Calculated properties

DFT (r2SCAN) gives the (201) facet of HfNb3C4 in Cmmm a surface energy of 1.66 J m-2.

r²SCAN+rVV10 predicts that lead tellurite in P41 has a rigidity modulus of 25 GPa and a Young's modulus (Y) of 64 GPa.

Boltzmann equation in r²SCAN predicts that Li2PtO2 in Immm has a r2SCAN BTE coherent share of κ_lat at 300 K of 2.07 %, a max/min LTC anisotropy at 300 K (DFT-r2SCAN + BTE) of 3.64, a lattice thermal conductivity along the least conductive direction at 300 K (r2SCAN) of 7.31 W/(m·K), a mean relative phonon linewidth at 300 K (BTE, r2SCAN) of 3.50 % and a direction-averaged lattice contribution to the thermal conductivity at 300 K from Boltzmann transport theory at the r2SCAN level of 14.36 W/(m·K).

DFT-PBEsol predicts that HfTi2 in P6/mmm has a ρ(300 K) of 44.9 uOhm cm.

DFT (r2SCAN) predicts that Ba3Cr2S6 in R-3c has a ρ of 4.48 g/cm3, a signed distance to the hull of all other phases (positive above) of 26 meV per atom and a cohesive energy per atom of 4.60 eV/atom.

hybrid DFT (HSE06) gives Al2(CN2)3 in R-3c a magnetization M of 0.00 Bohr magnetons per atom.

G0W0@r²SCAN gives Sc3NiC4 in Immm a G0W0 electron lifetime at 2 eV of 5.4 fs, a G0W0 electron inelastic mean free path at 2 eV of 2.0 nm, a G0W0 electron inelastic mean free path at 5 eV of 0.5 nm, a G0W0 hole lifetime at 2 eV of 5.1 fs and a hole λ_inel (2 eV, G₀W₀) of 1.2 nm.

DFT (r2SCAN) gives NaZn2GaSe4 in I-42m a formation enthalpy of -0.88 eV/atom.

hybrid DFT (HSE06) gives orthorhombic lanthanum borate a κL along the highest-κL direction (BTE, HSE06, 300 K) of 3.31 W/(m·K) and a relative increase in HSE06 κph at T = 300 K with all elements monoisotopic of 9.65 %.

TASK gives sodium yttrium sulfide in R-3m an excess of the minimum direct energy gap over Eg (DFT, TASK functional) of 0.84 eV.

DFT (r2SCAN) predicts that Si2Se in Cmce has a formation enthalpy of -0.08 eV/atom.

r²SCAN+rVV10 gives AgTe3 in Im-3m a formation enthalpy of -0.02 eV/atom.

DFT (r2SCAN) predicts that the (001) facet of Zr4AlC2 in Cmcm has a work function of 3.57 eV.

DFT (r2SCAN) predicts that the (0001) surface of In3Te2 in R-3m has a surface energy of 0.07 J m-2.

DFT (r2SCAN) gives Mg3V2O8 in Cmce a high-frequency relative permittivity of 3.56, a frequency of the lowest-lying optic mode at the zone centre of 144 cm-1 and a wavenumber of the highest vibrational mode at the Brillouin zone center with TO–LO splitting of 959 cm-1.

DFT (r2SCAN) predicts that Cu3PSe4 in Pmn21 has a formation enthalpy of -0.21 eV/atom.